DFT results

Formula & Symmetry & Theory & Result \\
\hline
RbNpO2(CO3) & Pmn21 & r2SCAN+U & n(C 2p) per atom summed over filled states 1.4; band center ε_2p − E_VBM of occupied C states -7.21 eV; n(O 2p) per atom summed over filled states 4.6; band center ε_2p − E_VBM of occupied O states -3.79 eV \\
oxammite ((NH4)2C2O4·H2O) & - & r2SCAN+rVV10 & shear modulus of elasticity 12.8 GPa; Young's modulus (Y) 33.7 GPa; Poisson's coefficient ν 0.32; crystal density 1.59 g/cm³; bulk modulus 27.2 GPa; elastic anisotropy index Aᵁ 0.95 \\
CsGaBP2O9H & P2_1/c & r²SCAN & zz component of the Cs electric-field-gradient tensor in its principal axis system 5.78 ×10²¹ V/m²; Cs quadrupolar asymmetry parameter η_Q 0.78; absolute value of the nuclear quadrupole coupling constant of cesium 0.479 MHz; maximum cesium nuclear quadrupole resonance (NQR) frequency 0.096 MHz; zz component of the Ga electric-field-gradient tensor in its principal axis system -2.19 ×10²¹ V/m²; Ga quadrupolar asymmetry parameter η_Q 0.65 \\
scandium rhodium arsenide Sc2RhAs2 & P6_3/mmc & r²SCAN & n(As 4p) per atom summed over filled states 3.9; As 4p-band center vs. E_F (occupied states) -3.67 eV \\